Computed values

A defect pair of an oxygen substitutional on nitrogen and a silicon-on-nitrogen antisite defect (O_N–Si_N) in β-Si₃N₄ (lowest-energy structure taken separately for each charge) was studied in DD-r2SCAN (remark: not checked against measurements), where its lowest principal value of the elastic dipole (positive if it expands the crystal) (charge 0) equals 3.0 eV, its middle principal value of the elastic dipole (positive if it expands the crystal) (charge 0) equals 22.1 eV and its highest principal value of the elastic dipole (positive if it expands the crystal) (charge 0) equals 28.7 eV.

Within HSE06 on r2SCAN+rVV10 geometries, polar Pca2₁ HfO₂ containing Mg on 3.12% of cation sites together with compensating O-site vacancies on 1.56% of O sites (-1% biaxially strained (001) film, disorder represented by a single Hf₃₁MgO₆₃ SQS, concerted polarization flip along the tetragonal pathway) (remark: not checked against measurements) is found to have a switching barrier of 66.9 meV per formula unit.

Mo on Hf's site in monoclinic HfO2 (space group P21/c) (net spin 1 μB at charge +1 and 2 μB at charge 0) was studied in r2SCAN meta-GGA (remark: such values missed their lab check), where its relaxation energy (charge +1, from the geometry of charge 0) equals 0.89 eV, its Huang Rhys factor (charge +1, from the geometry of charge 0) equals 18, its effective phonon energy (charge +1, along the +1/0 configuration coordinate) equals 41 meV, its relaxation energy (charge 0, from the geometry of charge +1) equals 0.95 eV, its Huang Rhys factor (charge 0, from the geometry of charge +1) equals 20 and its effective phonon energy (charge 0, along the +1/0 configuration coordinate) equals 41 meV.

Within transition-state theory on r2SCAN+rVV10, the reaction CH3* + H* → CH4(g) (recombinative desorption) at two neighbouring top atoms (Si-CH3 and Si-H) on otherwise H-covered Si(111) (1.15 nm² cell) (remark: this method missed its lab check on barriers; a state with two lone dangling bonds may have a lower, spin-polarized form) is found to have a log10 of the rate constant of crossing the barrier in s⁻¹ (400 °C) of -9.7, a log10 of the rate constant of crossing the barrier in s⁻¹ (600 °C) of -4.5, a log10 of the rate constant of crossing the barrier in s⁻¹ (800 °C) of -1.1 and a log10 of the rate constant of crossing the barrier in s⁻¹ (1000 °C) of 1.1.

Within r2SCAN+rVV10//rev-vdW-DF2, the decomposition of surface-bound CH₃CH(CH₃)NC(CH₃)NC(CH₃)₂O to surface-bound CH₃CH(CH₃)NC(CH₃)NC(CH₃)CH₃ and oxygen adatom on Cu(111) (remark: not checked against measurements) is found to have a reaction energy (each species adsorbed separately) of 0.89 eV.

Within r2SCAN meta-GGA, an O vacancy with added F near the interface of amorphous Al2O3 on β-Ga2O3(-201) (depth in a-Al₂O₃ = 1.1 Å, relative to interface 1) (remark: one site in one model; not checked against measurements) is found to have a binding energy (positive if bound) relative to a free F atom (charge +1 before and after) of 7.45 eV and a binding energy (positive if bound) relative to a free F atom (Fermi level at the CBM of β-Ga2O3) of 6.95 eV.

Within a collision-limit estimate on CCSD(T)//PBE0-D3(BJ), the gas-phase reaction MoF2(OH)3 → MoF2(OH)2 + OH (remark: not checked against measurements) is found to have a log10 of an upper bound on the high-pressure rate constant in s⁻¹ (200 °C) of -18.8, a log10 of an upper bound on the high-pressure rate constant in s⁻¹ (300 °C) of -12.3 and a log10 of an upper bound on the high-pressure rate constant in s⁻¹ (400 °C) of -7.7.

One HF molecule in hydrogenated amorphous silicon nitride (SiN:H) with 20% H (modelled as Si44N62H26) (at one cell's bottleneck, in a ring of 9 Si and 9 N atoms, centred 1.58 Å from the nearest atom of the undisturbed glass, closest contact H to N 1.40 Å, at the transition state) was studied in r2SCAN+rVV10 (remark: the glass is a bond-switching model; for the intact gas, which may also react with the glass), where its Bader charge of the molecule equals -0.13 e, its bond length in the molecule equals 1.047 Å, its largest displacement of an atom of the glass equals 1.11 Å and its strain energy of the glass equals 0.48 eV.

the aqueous cleavage of the Si-O bond of SiF3-OH by OH⁻ (extra explicit waters: 3, etchant: 1 M, mechanism: associative, path: alternative to the lowest found) was studied in ωB97M-V/SMD//B3LYP-D4 (remark: this method missed its lab check), where its Gibbs energy barrier at 25 °C (largest rise from the reactants or any minimum reached first) equals 68.0 kJ/mol.

A molybdenum substitutional on gallium (Mo_Ga) in hexagonal GaN was studied in r2SCAN meta-GGA, where its Bader charge of the Mo atom (defect charge +3) equals 2.30 e, its Bader charge of the Mo atom (defect charge +2) equals 2.09 e and its Bader charge of the Mo atom (defect charge +1) equals 1.85 e.

a 5-atom Ir cluster on α-cristobalite SiO2(101) with 4.9 NH2 per nm² (lowest heaped or upright form) was studied in r2SCAN+rVV10 (remark: may include a change of the surface itself; the surface is metastable, as it has a lower form), where its shortest Ir-Ir distance within the cluster equals 2.41 Å, its shortest distance to a surface N atom equals 2.15 Å, its net Bader charge on the cluster equals -0.31 e, its net Hirshfeld spin moment on the cluster equals 4.8 μB and its adhesion energy against the free cluster frozen in this shape (positive if bound) equals 3.82 eV.

Within CCSD(T)//ωB97X-D3(BJ), the reaction SiCl(NH₃)(g) → SiCl(g) + NH₃(g) (remark: not checked against measurements) is found to have a bond dissociation energy at 0 K of 0.81 eV.

Within DFT (PBEsol), ZrO₂:Ge (polar orthorhombic, Pca2_1) with Ge on 6.25% of cation sites and 3.12% of O sites vacant, the vacancies uncompensated (zero external stress, random alloy modelled by one Zr₃₀Ge₂O₆₂ SQS) (remark: not checked against measurements) is found to have a lattice constant a of 5.269 Å, a lattice constant b of 5.040 Å and a lattice constant c of 5.097 Å.

4H-SiC (P63mc) with B on 2.08% of the Si sites (1.0×10²¹ cm⁻³) (periodic array of neutral dopants, site beside 4 C (hexagonal), at the undoped r2SCAN lattice, site symmetry 3m, no spin-orbit coupling) was studied in HSE06 on r2SCAN geometries (remark: not checked against measurements), where its computed band gap of the undoped host equals 3.136 eV.

AlClI₃(ads) on Al₃Sc(111) with Al/Sc termination was studied in RPBE//rev-vdW-DF2 (remark: the same calculation in rev-vdW-DF2 missed its lab check; some starts fell apart, so it may be short-lived), where its formation energy (against Al(s), HCl(g), HI(g) and H2(g)) equals -4.71 eV.

Within optB88-vdW//rev-vdW-DF2, the reaction N2H4* → 2 NH2* on Rh(111) precovered with 2.0 CH2CHCH2 per nm² (1.01 nm² cell) (remark: not checked against measurements) is found to have a reaction energy (each species adsorbed separately) of -1.45 eV.